Computed values

hydroxylated α-cristobalite SiO2(101) (single silanols, 4.9 OH/nm²), reaction In-O-H* + Ti(OMe)4 → In-O-Ti(OMe)3* + MeOH (next cycle's ligand exchange; following O-H* + InMe3 → O-InMe2* + CH4 and then O-InMe2* + H2O → O-InMe(OH)* + CH4 and then O-InMe(OH)* + H2O → O-In(OH)2* + CH4; the grafted In is bonded to one O and one OH of the surface), simulation cell of area 1.63 nm² by rev-vdW-DF2//r2SCAN+rVV10 (remark: r2SCAN+rVV10 missed its lab check on barriers; the starting surface has a lower form) => activation barrier (from the adsorbed state) 0.86 eV, transition-state energy (relative to the separated reactants) -0.95 eV, reverse barrier (from the adsorbed products) 0.47 eV, overall barrier (largest rise from any state to a later one, desorption included) 1.46 eV
alpha-Ga2O3, substitutional W impurity at the Ga site, charge state +3 by DFT (r2SCAN) => displacement of W from the lattice site 0.07 Å